r2SCAN predicts that an O atom (bonded to 1 In, 1 Ga and 1 Zn; to 2 In, 1 Ga and 1 Zn without the defect; 2.44 Å from the defect) at an O vacancy (charge +2; the missing O was bonded to 1 Ga and 2 Zn; nearest metals Zn at 2.1 Å, Ga at 2.1 Å, Zn at 2.9 Å, In at 2.9 Å and Ga at 3.1 Å) in a-InGaZnO4 model prepared by cooling at 3 K/ps (remark: not checked against measurements; a learned potential made the glass; includes a lasting rearrangement of the glass; without the cell's charged background, about 0.2 eV higher per unit of positive charge; with the core hole its sign may differ) has an initial-state chemical shift of the O 1s binding energy from its mean in the defect-free film of -0.27 eV and an initial-state chemical shift of the O 1s XPS binding energy from the same atom's defect-free value of -0.24 eV.
r2SCAN predicts that a Zn atom (bonded to 4 O; 3.60 Å from the defect) at an O vacancy (charge 0; the missing O was bonded to 2 Ga and 1 Zn; nearest metals Ga at 1.0 Å, Ga at 2.0 Å, Zn at 2.4 Å, Zn at 3.1 Å and Zn at 3.6 Å) in amorphous mixed oxide of indium, gallium and zinc in the atomic proportions 1:3:6 (remark: such values missed their lab check; a learned potential made the glass; the sign means little, as η is near 1) has a zinc-67 quadrupolar coupling C_Q of 16.4 MHz and an electric-field-gradient (EFG) asymmetry η of 0.94.
PBEsol ΔSCF on HSE06 geometries predicts that a Hf atom (bonded to 6 O at 2.05 to 2.25 Å; 2.2 Å from the defect's centre; 4.1 Å into the monoclinic HfO2 from the interface) at an O vacancy (charge +1; spin moment 1 μB; 5.9 Å into the monoclinic HfO2 from the interface) in a stack of (001)-oriented monoclinic HfO2 on amorphous SiO2 (remark: atoms' shifts narrowly missed their lab check; one small model of the interface; the frozen core made Hf's shifts 21% too large in test molecules) has a Hf 4f binding-energy shift excluding final-state screening, vs. the same atom with no defect of 0.15 eV.
rev-vdW-DF2 gives the reaction Al(N(CH3)2)3* → Al(N(CH3)2)2* + N(CH3)2* on Al-terminated θ-CuAl2(001) precovered with 8.2 Cl per nm² (surface cell area 1.83 nm²) (remark: this method missed its lab check on clean surfaces' barriers; the surface itself rearranges; the layer rearranges into a higher form than its reference, and a lower one may exist; getting through the layer probably has a higher barrier; only an estimate, as no saddle converged; it binds differently on the clean surface) a transition-state energy relative to that on the clean surface, both referenced to the gas phase of 2.31 eV.